Simulation summary

MoSiV2 (No. 40); PBEsol (remark: doubtful: the average over energy may be far from the value at the Fermi level itself, and can even change the other way); density of electronic states g(E) within roughly 0.2 eV on either side of the Fermi level 0.753 states/eV per atom
inverse perovskite InLa3O, at 0.5 GPa; r2SCAN+SOC; density of electronic states g(E) within roughly 0.2 eV on either side of the Fermi level 0.583 states/eV per atom
CGa2V6 (No. 71); HSE06; density of electronic states g(E) within roughly 0.2 eV on either side of the Fermi level 0.300 states/eV per atom
N3Ti5W (No. 156); vdW-DF2; density of electronic states g(E) within roughly 0.2 eV on either side of the Fermi level 0.870 states/eV per atom